Compound & Space group & Case & Method & Remark & Result \\
\hline
4H-silicon carbide & - & Sc–Mg complex (Sc_Si–Mg_Si), most stable geometry for each charge state & r2SCAN meta-GGA & the spin is unsure; its two charges lie on unlike sites or axes; one charge would lose its carrier to a band; not checked against measurements & ε(+1/0) − E_v -0.10 eV; d(E_T − E_V)/dp, +1/0 level -1 meV/GPa; rate of change with pressure of E_C − E_T for the (+1/0) level 3 meV/GPa \\
ordered Ga0.75Al0.25P & P-43m, #215 & Sr substitutional on Ga, ordered phase of the alloy & HSE06 hybrid DFT & not checked against measurements & ε(0/−1) − E_v 0.58 eV; E_c − ε(0/−1) 1.70 eV \\
rutile germanium dioxide & P4_2/mnm, #136 & Ga–Al complex (Ga_Ge–Al_Ge), most stable geometry for each charge state & HSE06 hybrid DFT & not checked against measurements & ε(0/−1) − E_v 0.24 eV; d(E_T − E_V)/dp, 0/-1 level -6 meV/GPa; rate of change with pressure of E_C − E_T for the (0/-1) level 58 meV/GPa \\
BiSbTe3 & P2/m, #10 & interstitial Al, ordered phase of the alloy & r²SCAN+rVV10 with HSE06 band edges & an unsure finite-size correction; a lower state may be missing; spin-orbit coupling matters here, and is left out; this method missed its lab check & ε(+3/+1) − E_v 0.32 eV; E_c − ε(+3/+1) 0.28 eV \\